1. CaCd2ZnSe4 [I-4]: r2SCAN+rVV10 bulk modulus 51 GPa
2. IrRhTb2 [Fm-3m]: DFT-r2SCAN density 12.75 g/cm³, energy above competing phases -9 meV/atom, states at Fermi level 0.36 per eV per atom